Calculated properties

r2SCAN gives Pu2Ni2In [P4/mbm] a B0 of 90 GPa. r²SCAN+rVV10 gives monoclinic SmMoO4Cl [C2/m, No. 12] a B0 of 78 GPa. r2SCAN gives rhombohedral ZnAlSbS [R3m, No. 160] a B0 of 58 GPa. G₀W₀@r²SCAN gives RbSbF5 [P1] a theoretical G₀W₀ quasiparticle band gap of 7.26 eV. r2SCAN predicts that orthorhombic CuPtO2 (copper platinum oxide) [Pmna, No. 53] has a modulus of elasticity in shear of 49 GPa and a Young's modulus E of 134 GPa. r2SCAN gives orthorhombic La3B2N4(121) surface [Immm, No. 71] a surface energy γ of 1.1 J/m2. r2SCAN gives monoclinic Mn2ZnN (manganese zinc nitride) [P21/m, No. 11] a mean atomic volume of 12 Å³ per atom. RPA on RPBE's orbitals, for r²SCAN's lowest face predicts that tetragonal BeO (beryllium oxide) [P42/mnm, No. 136] has a RPA surface energy of 1.04 J/m2.